Computed values

[HSE06 on r2SCAN geometries] low-density non-crystalline InGaZnO4 (mass density 5.24 g/cm³), Zn atom (bonded to 4 O; 1.81 Å from the defect) at an O vacancy (charge +2; the missing O was bonded to 2 Ga and 2 Zn; nearest metals Zn at 1.8 Å, Zn at 2.5 Å, Ga at 2.5 Å, Ga at 2.6 Å and Zn at 3.5 Å) (remark: such values missed their lab check; a learned potential made the glass; includes a lasting rearrangement of the glass): C_Q(⁶⁷Zn) = 23.3 MHz
[HSE06 on r2SCAN geometries] a-In-Zn-O (cation ratio In:Zn = 1:3), Zn atom (bonded to 3 O; to 4 O without the defect; 1.34 Å from the defect) at an O vacancy holding one H (charge -1; as H on metal; the missing O was bonded to 4 Zn; nearest metals Zn at 1.3 Å, Zn at 1.7 Å, Zn at 1.7 Å, Zn at 2.8 Å and In at 3.3 Å) (remark: such values missed their lab check; a learned potential made the glass; it may ionize in a larger cell; metals trap two of the electrons, and in HSE06 such forms are almost never as stable as charge +1; includes a lasting rearrangement of the glass): C_Q(⁶⁷Zn) = 31.6 MHz